Simulation summary

According to HSE06 on r2SCAN geometries, an O atom (bonded to 2 In and 1 Zn; 3.22 Å from the defect) at an O vacancy holding one H (charge +1; as H on metal; the missing O was bonded to 2 In and 1 Ga; nearest metals Ga at 1.8 Å, In at 2.2 Å, In at 3.0 Å, Ga at 3.7 Å and Ga at 3.7 Å) in non-crystalline InGaZnO4 (remark: such values missed their lab check; a learned potential made the glass) has a C_Q(¹⁷O) of 5.20 MHz.